Calculated properties

monolayer PtS2 stacked on monolayer SiH; HSE06 with r2SCAN's spin-orbit shift; computed lower sheet's gap: 2.91 eV; computed upper sheet's gap: 2.62 eV
monolayer MoTeS stacked on monolayer PtTeSe; HSE06 with r2SCAN's spin-orbit shift; computed lower sheet's gap: 1.13 eV; computed upper sheet's gap: 1.49 eV
monolayer HfSe2 stacked on monolayer MoSeTe; HSE06 with r2SCAN's spin-orbit shift (remark: unreliable, as it has next to no gap); computed lower sheet's gap: 1.59 eV; computed upper sheet's gap: 1.13 eV
monolayer HfNCl stacked on monolayer MgAl2S4; HSE06 with r2SCAN's spin-orbit shift; computed lower sheet's gap: 3.02 eV; computed upper sheet's gap: 3.37 eV